compound & functional & remark & result \\
\hline
amorphous lanthanum yttrium strontium oxide (La$_{0.54}$Y$_{0.36}$Sr$_{0.1}$O$_{1.45}$) & r2SCAN with HSE06's shift & a learned potential made the glass & calculated Tauc optical gap 4.88 eV; n (λ = 633 nm) 2.022 \\
amorphous Ta65Si21Hf14 oxide & r2SCAN with HSE06's shift & a learned potential made the glass & calculated Tauc optical gap 4.86 eV; n (λ = 633 nm) 1.968 \\
amorphous Ge40Si13Te36Se11 & r2SCAN with HSE06's shift & a learned potential made the glass; this method failed a lab check: Tauc gap, between like materials & calculated Tauc optical gap 0.630 eV \\
amorphous hafnium silicon aluminum oxide (Hf$_{0.42}$Si$_{0.34}$Al$_{0.24}$O$_{1.88}$) & r2SCAN with HSE06's shift & a learned potential made the glass & calculated Tauc optical gap 6.02 eV; n (λ = 633 nm) 1.775 \\
amorphous La58Ti8Te34 oxide & r2SCAN with HSE06's shift & a learned potential made the glass & calculated Tauc optical gap 3.65 eV; n (λ = 633 nm) 2.074 \\
amorphous 63Al$_2$O$_3$·37B$_2$O$_3$ & r2SCAN with HSE06's shift & a learned potential made the glass & calculated Tauc optical gap 6.31 eV; n (λ = 633 nm) 1.616 \\
amorphous 66SiO$_2$·20MgO·14GeO$_2$ & r2SCAN with HSE06's shift & a learned potential made the glass & calculated Tauc optical gap 5.84 eV; n (λ = 633 nm) 1.513 \\
amorphous Si62Al32Sr6 oxynitride with 53% N & r2SCAN with HSE06's shift & a learned potential made the glass & calculated Tauc optical gap 4.98 eV; n (λ = 633 nm) 1.842 \\
a-Se-As-Ge (30 at.% As and 9 at.% Ge, balance Se) & r2SCAN with HSE06's shift & a learned potential made the glass; this method failed a lab check: Tauc gap, between like materials & calculated Tauc optical gap 1.52 eV \\
amorphous titanium barium zirconium hafnium oxide (Ti$_{0.52}$Ba$_{0.25}$Zr$_{0.15}$Hf$_{0.08}$O$_{1.75}$) & r2SCAN with HSE06's shift & a learned potential made the glass & calculated Tauc optical gap 4.34 eV; n (λ = 633 nm) 2.117 \\
a-Al-Ti-Ta-O (cation ratio Al:Ti:Ta = 82:13:5) & r2SCAN with HSE06's shift & a learned potential made the glass & calculated Tauc optical gap 4.35 eV; n (λ = 633 nm) 1.827 \\
a-Te-Ge-Sb-In (29 at.% Ge, 23 at.% Sb and 7 at.% In, balance Te) & r2SCAN with HSE06's shift & a learned potential made the glass; this method failed a lab check: Tauc gap, between like materials & calculated Tauc optical gap 0.440 eV \\
a-Ge-Se-As (38 at.% Se and 18 at.% As, balance Ge) & r2SCAN with HSE06's shift & a learned potential made the glass; this method failed a lab check: Tauc gap, between like materials & calculated Tauc optical gap 0.671 eV \\
amorphous Si49B21Na15Ti15 oxide & r2SCAN with HSE06's shift & a learned potential made the glass & calculated Tauc optical gap 4.69 eV; n (λ = 633 nm) 1.604 \\
a-Sb-S-Ge (33 at.% S and 27 at.% Ge, balance Sb) & r2SCAN with HSE06's shift & a learned potential made the glass; this method failed a lab check: Tauc gap, between like materials & calculated Tauc optical gap 0.396 eV \\
amorphous Sn52Si23In19Zr6 oxide & r2SCAN with HSE06's shift & a learned potential made the glass & calculated Tauc optical gap 3.07 eV; n (λ = 633 nm) 1.941 \\